Within r2SCAN+rVV10, a Cl atom (bonded to Ta, and to 2 Hf of the surface) of intact adsorbed TaCl5 on bare, unpassivated (001) surface of the monoclinic polymorph of HfO2 (coverage 0.95 per nm²) (remark: the surface is metastable, as it has a lower form; at best metastable, as a reacted form is lower) is found to have a bond length Cl-Ta of 2.49 Å, a shortest bond length Cl-Hf (to the surface) of 2.80 Å, a longest bond length Cl-Hf (to the surface) of 2.98 Å and a height above the adsorbate-free surface's top heavy atom of 1.3 Å. Si2H6/GaN(0001) with NH2 and NH3 on the top-layer Ga atoms in a 3:1 ratio (coverage 0.95 per nm², intact) was studied in ωB97M-V//r2SCAN+rVV10 (remark: not checked against measurements; the slab has an unscreened polarization field), where its adsorption energy (negative if bound) equals -0.38 eV. monoclinic (P21/c) HfO2 with Al on 6.25% and Gd on 6.25% of cation sites and compensating vacancies on 3.12% of O sites (stress-free, one quasi-random Hf28Al2Gd2O62 cell) was studied in HSE06 on r2SCAN+rVV10 geometries (remark: not checked against measurements; 4f levels left out), where its theoretical band gap (counting any defect levels) equals 5.39 eV. Within LAK with a full core hole on r2SCAN geometries, an O atom (neighbours Zn at 1.88 Å (which has 3 O), Zn at 1.93 Å (5 O), Zn at 1.94 Å (4 O); 3.32 Å from the defect) at an O vacancy (charge 0; the missing O was bonded to 2 In and 2 Zn; nearest metals Zn at 1.7 Å, In at 2.0 Å, In at 2.1 Å, Zn at 2.4 Å and In at 3.2 Å) in amorphous In-Ga-Zn oxide (In:Ga:Zn = 1:1:2) (1 eV broadening, energy scale calibrated to ZnO's measured peak) (remark: such values missed their lab check; a learned potential made the glass) is found to have an onset of the O K-edge absorption (where the cross-section reaches 0.25 Mb) of 531.60 eV, a centroid of the O K-edge absorption (over 528 to 548 eV) of 538.50 eV, a peak energy of the O K-edge absorption (1st of 3 peaks) of 534.8 eV, a peak energy of the O K-edge absorption (2nd of 3 peaks) of 537.5 eV and a peak energy of the O K-edge absorption (3rd of 3 peaks) of 542.7 eV.